formula; space group; functional; ΔHf [eV per atom]
HfTa7; P4/mmm, tetragonal; MACE-MPA-0 (machine-learned potential); 0.1
NbSiC2; R3m; DFT (PBEsol); 0.1